At the r2SCAN meta-GGA level, a neutral Pd vacancy (site 1 of 4) in ScCr2Pd9 (P4/mmm) (48-atom cell) (remark: not the ground state; doubtful) shows a net spin moment of the cell of 25.95 μB.
At the r²SCAN+SOC level, substitutional In on the Ge site (6-fold site) in Ta<sub>10</sub>Ge<sub>7</sub> (P-31m, no. 162) (1-in-14 replacement) shows a substitution energy of 2.6 eV.
At the GGA-PBEsol level, a (11-20) film of HgBiAs (about 8 Å thick) shows an electron affinity of 3.9 eV.
According to MACE-MPA-0 (machine-learned potential), Rh<sub>3</sub>Ru<sub>11</sub> (P3m1, no. 156) has a bulk modulus of 336 GPa.
At the HSE06 hybrid DFT level, a neutral S monovacancy in YSO (Cmce, no. 64) (36 atoms/cell) shows a mean outward shift of the defect site's first shell of neighbours of -1.033 Å and a largest shift of a host atom of 1.418 Å.
According to HSE06 hybrid DFT, the (11-20) surface of AuSnBi (P3m1) (10.5 Å film) has a work function of 4.2 eV.
At the optB88-vdW level, substitutional Nb on the W site (next to 6 Se) in MoW<sub>3</sub>S<sub>2</sub>Se<sub>6</sub> (Cm, no. 8) (1-in-6 replacement) (remark: doubtful) shows a net spin moment of the cell of 0.001 μB and a largest spin moment on one atom of 0.000 μB.
According to sX-LDA, PdRb<sub>2</sub>Cl<sub>3</sub>I (110) (Amm2, no. 38) (slab thickness = 10.3 Å) has an electron affinity of 4.0 eV.
According to r2SCAN meta-GGA, Co<sub>3</sub>RhIr<sub>2</sub> (11-20) (P3m1, no. 156) (slab thickness = 6.6 Å) has a surface energy of 2.5 J/m2.
According to r²SCAN+rVV10, neutral antisite Rh on the Se sublattice in RhNaSe<sub>2</sub> (R-3m, no. 166) (28 atoms/cell) has a net spin moment of the cell of 1 μB and a largest spin moment on one atom of 0.744 μB.
According to r²SCAN+SOC, MoTa<sub>2</sub>N<sub>3</sub> (10-10) (P-62m, no. 189) (slab thickness = 13.4 Å) has a density of states within about 0.2 eV of the Fermi level of 0.469 states/eV per atom.
According to PET-OMat-S (machine-learned potential), Au<sub>3</sub>Pd<sub>4</sub>Ti<sub>4</sub> (001) (I4/mmm, no. 139) (slab thickness = 15.7 Å) has a surface energy of 1.7 J/m2.